Simulation summary

VNiSi (space group P3m1), Ge_{Si} (next to 4 Ni), 1 out of 12 / PBEsol / electronic DOS in a window of about ±0.4 eV centered on the Fermi energy: 0.763 states/eV per atom / spin polarization near EF: -2.45 % / total magnetization of the cell: 3.466 Bohr magnetons / largest on-site spin moment: 0.454 Bohr magnetons
Rh2PtIn (space group P4/mmm), Pt_{Rh}[0], periodic cell with 32 atoms / r2SCAN+SOC / electronic DOS in a window of about ±0.4 eV centered on the Fermi energy: 0.839 states/eV per atom
TiPdNi4 (space group F-43m) / PBEsol / electronic DOS in a window of about ±0.4 eV centered on the Fermi energy: 1.127 states/eV per atom
ZrSnS2Se2, nanosheet, biaxial strain ε∥ = -0.5% / optB88-vdW / electronic DOS in a window of about ±0.4 eV centered on the Fermi energy: 0.172 states/eV per atom
potassium hexafluoroiridate(IV) (space group P-3m1), Sr_{K}, 1 out of 6 / PBEsol / electronic DOS in a window of about ±0.4 eV centered on the Fermi energy: 0.626 states/eV per atom / spin polarization near EF: -39.32 % / total magnetization of the cell: 2 Bohr magnetons / largest on-site spin moment: 0.377 Bohr magnetons
Hf10VSnSb4 (space group C2) / r2SCAN+rVV10 / electronic DOS in a window of about ±0.4 eV centered on the Fermi energy: 0.722 states/eV per atom
YCo2Ge2 (space group Cmme), Pd substituting for Co (5-fold site), 1 in 12 / HISS / electronic DOS in a window of about ±0.4 eV centered on the Fermi energy: 0.389 states/eV per atom
Ta3NbRu4 (space group P4/mmm) / PBEsol / electronic DOS in a window of about ±0.4 eV centered on the Fermi energy: 0.854 states/eV per atom